CsTlZrF6 (P312) / r²SCAN / Cs 5p orbital occupancy per atom: 6.0 / VBM-referenced center of mass of the occupied Cs 5p partial DOS: -5.25 eV / Tl 6s orbital occupancy per atom: 1.9 / VBM-referenced center of mass of the occupied Tl 6s partial DOS: -1.43 eV / Tl 6p orbital occupancy per atom: 0.3 / VBM-referenced center of mass of the occupied Tl 6p partial DOS: -2.66 eV
Na2YbP2O7 (P-1) / r²SCAN / O 2p orbital occupancy per atom: 4.7 / VBM-referenced center of mass of the occupied O 2p partial DOS: -7.81 eV
Pd6CuGa (P4/mmm) / r²SCAN / Ga 4p orbital occupancy per atom: 2.0 / gallium 4p band centre (filled states only, Fermi level at zero): -3.88 eV
SrLaAuTe3 (P21/m) / r2SCAN+rVV10 / La 5d orbital occupancy per atom: 1.9 / La 4f orbital occupancy per atom: 0.2 / VBM-referenced center of mass of the occupied La 4f partial DOS: -1.53 eV / Au 5d orbital occupancy per atom: 9.8 / VBM-referenced center of mass of the occupied Au 5d partial DOS: -3.99 eV / Te 5s orbital occupancy per atom: 1.8